Relaxed structures from a DFT study of MgZnO2 (Pmc21) with Cl on 3.12% of the O sites (1.3×10²¹ cm⁻³); ordered alloy, periodic array of neutral dopants, site beside 2 Mg and 2 Zn, at the undoped r2SCAN lattice

They can include metastable forms, forms that only their symmetry keeps from distorting, and reference structures, such as a clean host or a free molecule. Many lattices were held, and may come from another functional.

A doped cell (1 Cl, 16 Mg, 31 O and 16 Zn atoms), relaxed in r2SCAN on the undoped crystal's lattice:
64
Lattice="6.5291 5.614 5.1527 -6.5291 -5.614 5.1527 6.5291 -5.614 -5.1527" pbc="T T T"
Zn 4.905 -3.755 -2.57
Zn 8.161 -3.743 -2.083
O 3.268 -4.699 -1.966
O 6.501 -4.72 -1.899
Zn 1.632 -7.081 -0.145
Mg 3.284 -4.605 -0.006
Zn 1.632 -1.872 0.013
Zn 4.933 -1.899 -0.016
Mg 6.501 -4.699 0.076
Zn 8.161 -1.815 0.059
O 8.161 -3.751 0.538
Cl 1.632 -9.318 0.639
O -0.027 -6.472 0.614
O 3.292 -6.472 0.614
O 1.632 -3.758 0.585
O 4.904 -3.745 0.598
O -0.026 -0.965 0.619
O 3.291 -0.965 0.619
O 6.514 -0.885 0.595
O 9.809 -0.885 0.595
Mg 6.505 -0.936 2.548
Mg 9.818 -0.936 2.548
Mg -0.001 -6.55 2.587
Mg 3.265 -6.55 2.587
Zn 8.161 -3.751 2.557
Zn -1.604 -3.727 2.566
Zn 1.632 -3.742 2.57
Zn 4.869 -3.727 2.566
Mg -0.006 -0.959 2.593
Mg 3.27 -0.959 2.593
Zn 4.889 1.859 2.582
Zn 8.161 1.862 2.596
O -3.254 -4.732 3.101
O 6.518 -4.732 3.101
O 1.632 -1.857 3.149
O 8.161 -1.84 3.101
O -1.622 -7.479 3.153
O 1.632 -7.431 3.208
O 0.001 -4.686 3.195
O 3.263 -4.686 3.195
O -1.644 -1.86 3.168
O 4.908 -1.86 3.168
O 6.526 0.915 3.187
O 3.292 0.894 3.253
Mg -2.986 -4.841 5.008
Mg 6.251 -4.841 5.008
Zn -1.641 -1.873 5.148
Zn 1.632 -1.872 5.13
Zn 4.906 -1.873 5.148
Mg 6.51 1.009 5.147
Zn 4.861 3.715 5.137
Mg 0.044 -4.633 5.156
Mg 3.221 -4.633 5.156
Mg 3.292 0.915 5.229
O -1.596 -3.755 5.742
O 4.861 -3.755 5.742
O 1.632 -3.732 5.766
O -0.001 -0.955 5.75
O 3.266 -0.955 5.75
O 4.89 1.869 5.751
Mg 0.005 -1.014 7.696
Mg 3.259 -1.014 7.696
O -1.643 -1.865 8.306
O 1.632 -1.869 8.334

A doped cell (1 Cl, 16 Mg, 31 O and 16 Zn atoms), relaxed in r2SCAN on the undoped crystal's lattice:
64
Lattice="6.5291 5.614 5.1527 -6.5291 -5.614 5.1527 6.5291 -5.614 -5.1527" pbc="T T T"
Zn 4.597 -3.571 -2.721
Zn 8.461 -3.567 -2.721
Mg 3.27 -6.565 -2.568
O 3.234 -4.697 -1.967
Cl 6.53 -4.672 -1.866
Zn 1.63 -7.43 -0.006
Mg -0.002 -4.661 0.009
Mg 3.266 -4.647 0.003
Zn 1.679 -1.889 -0.011
Zn 4.892 -1.863 0.005
Zn 8.164 -1.863 0.006
O 1.635 -9.359 0.518
O -0.002 -0.919 0.507
O -0.002 -6.525 0.628
O 3.28 -6.518 0.596
Mg 6.526 -4.66 0.626
O 1.626 -3.759 0.596
O 3.263 -0.91 0.621
O 6.528 -0.917 0.59
O 9.792 -0.909 0.624
O 4.847 -3.716 0.657
O 8.207 -3.718 0.655
Mg -0.002 -1.279 2.417
Mg -0.002 -6.563 2.589
Mg 3.293 -6.534 2.558
Zn -1.646 -3.796 2.577
Zn 1.641 -3.796 2.578
Zn 8.238 -3.679 2.648
Mg 3.254 -0.951 2.583
Mg 6.527 -0.944 2.557
Zn 4.935 1.853 2.566
Zn 8.12 1.852 2.566
Zn 4.816 -3.678 2.65
O 6.527 -4.7 3.028
O -1.663 -7.428 3.159
O 1.66 -7.426 3.159
O -3.265 -4.707 3.202
O -0.003 -4.7 3.187
O 3.26 -4.707 3.201
O -1.653 -1.904 3.162
O 1.65 -1.905 3.162
O 4.898 -1.814 3.175
O 8.156 -1.816 3.174
O 3.291 0.916 3.184
O 6.527 0.904 3.198
Mg -3.245 -4.676 5.147
Mg -0.003 -4.66 5.15
Mg 3.239 -4.676 5.147
Mg 6.527 -4.652 5.062
Zn 4.895 -1.816 5.148
Zn 4.847 3.725 5.143
Zn -1.62 -1.872 5.158
Zn 1.618 -1.872 5.157
Mg 3.26 0.965 5.153
O -1.633 -3.76 5.74
O 1.628 -3.76 5.74
O 4.89 -3.745 5.67
O 3.246 -0.905 5.75
O 4.898 1.855 5.747
O -0.002 -0.98 5.855
Mg 3.233 -0.921 7.712
Mg -0.002 -1.047 7.821
O -1.667 -1.89 8.324
O 1.663 -1.89 8.324
